First-principles data

At the PBE0-D3(BJ)//ωB97X-D3(BJ) level, gaseous RhHF5 (remark: the doublet is spin-contaminated, so the true gap may be twice this; a species has a lower, rearranged form) shows an energy of the doublet relative to the quartet of 57.0 kJ/mol. According to ωB97M-V//PBE0-D3(BJ), gaseous Co(acac)2 (acac: acetylacetonato) has an energy of the doublet relative to the quartet of 42.2 kJ/mol.